{"formula": "Cu2CdGeTe4", "sg": "I-42m, no. 121", "case": "N on the Te site, at the allowed chemical potentials that minimize its formation energy", "xc": "r2SCAN+rVV10 with HSE06 band edges", "formation energy with Fermi level in mid gap [eV]": 2.81}
{"formula": "B1 aluminum nitride", "case": "interstitial H atom, at the allowed chemical potentials that minimize its formation energy", "xc": "r2SCAN with HSE06 band edges", "formation energy with Fermi level in mid gap [eV]": 4.05}